DFT results

free-standing (010) slab of polar orthorhombic (Pca21) HfO₂ with 6 cation layers, polar axis along c, 4 H₂O adsorbed on each surface per 26 Å² cell; r²SCAN+rVV10 (remark: not checked against measurements); average Bader charge q of non-cation-bound H₂O at the surface 0.00 e
free-standing (001) slab of polar orthorhombic (Pca21) ZrO₂ with 6 cation layers, P along [001], double-sided H₂O adsorption (3 per face) with 1 H⁺ removed at P+ and re-adsorbed at P−, all per 27 Å² cell; r²SCAN+rVV10 (remark: not checked against measurements); mean Bader charge of H2O bound to no cations (at the polarization's negative face) -0.02 e; average cation–H₂O bond length for 1-fold coordinated H₂O on the negative polar surface 2.27 Å; Bader charge averaged over H₂O species bonded to 1 cation at the surface with negative bound charge -0.02 e